[TASK] tetragonal B₅N₄P (I4̄): theoretical band gap = 3.79 eV
[DD-r2SCANH] tetragonal SnLi₂MgTe₄ (I4̄), 3 GPa: theoretical band gap = 2.26 eV
[MN12-L] Cu, biaxial ε_∥ = +1%, (110) plane: theoretical band gap = 0.00 eV; vs experiment: unstrained Cu (Fm-3m): band gap = 0 eV (a metal, no gap)
[HSE06] tetragonal Sn₂GaIn (P4/mmm): theoretical band gap = 0.00 eV
[r2SCAN+D3(BJ)] triclinic SiSe (P1̄): theoretical band gap = 0.00 eV
[HSE06] TiWAl (Fmm2): theoretical band gap = 0.00 eV
[r²SCAN] NbRu4Mo (P-6m2): theoretical band gap = 0.00 eV
[HISS] In2Al2P3Sb (R3m), +2% biaxial strain in the (11-20) plane: theoretical band gap = 1.25 eV
[HSE06] hexagonal Ni₂Sc₂GeSi (P6̄m2), at the lattice parameters of Nd₂Ni₂GeSi: theoretical band gap = 0.00 eV
[HISS] CuSn4 (Ccce), -2% uniaxial strain along [010]: theoretical band gap = 0.00 eV
[HSE06] orthorhombic Hf₃NbC₄ (Pmmm): theoretical band gap = 0.00 eV
[WC] trigonal K₂Rb₃CsAs₂ (P3m1), 3 GPa: theoretical band gap = 0.15 eV
[HSE06] tetragonal Zn₂CdMg (I4/mmm), at the lattice parameters of MgAuZn₂: theoretical band gap = 0.00 eV
[r²SCAN] AlGaN2 (Pmc21): theoretical band gap = 3.56 eV
[SCAN0] cubic LiKSO₄ (F4̄3m): theoretical band gap = 7.60 eV
[HSE06] tetragonal Al₂CuNiRu (I4mm), +1.2% uniaxial strain parallel to [110]: theoretical band gap = 0.00 eV
[HSE12] orthorhombic Ca₃MgSr₂Ba₆ (Imm2), +1.5% uniaxial strain parallel to [100]: theoretical band gap = 0.00 eV
[PBEsol+DMFT] tetragonal RuCaO₄ (I4₁/a), biaxial ε_∥ = -0.5%, (001) plane: theoretical band gap = 0.00 eV
[r²SCAN] tetragonal ZnFe₂NiN (P4/mmm): theoretical band gap = 0.00 eV
[DD-RSH-CAM] BaO (P63/mmc): theoretical band gap = 4.95 eV; vs experiment: BaO (cubic, Fm-3m): band gap = 3.8 eV (300 K)
[HSE06] tetragonal AgMgRbTe₂ (I4̄m2), +1% uniaxial strain parallel to [001]: theoretical band gap = 2.30 eV
[HSE06] orthorhombic InSc₅Hf₃ (Imm2): theoretical band gap = 0.00 eV
[HSE06+D3(BJ)] tetragonal Se (P4₂/mnm): theoretical band gap = 0.00 eV; vs experiment: Se (grey selenium): band gap = 1.8 eV (300 K)
[HSE06] monoclinic Ta₆O (C2/m), +2.4% biaxial strain in (001), no Poisson relaxation: theoretical band gap = 0.00 eV